H-covered Si(001)-2×1, band of the bend of SiH bonded to B and two Si (mixed with the wag of BH2 bonded to two Si; the lower in wavenumber of 2 such; one mode per cell) at the reacting site after the step BH3(g) + H* → BH2* + H2(g) (at a surface Si atom), 2.4 nm² cell; rev-vdW-DF2 (remark: the product may have lower forms); ν̃_harm 543 cm⁻¹